First-principles data

[rev-vdW-DF2] WF₆ (solid), molecular crystal, orthorhombic, sp. gr. Pnma, 4 f.u. per unit cell (remark: the volume may be wrong, to judge by measurements): mean W-F bond length = 1.863 Å, shortest intermolecular F-F contact = 2.96 Å, shortest intermolecular W-F contact = 3.67 Å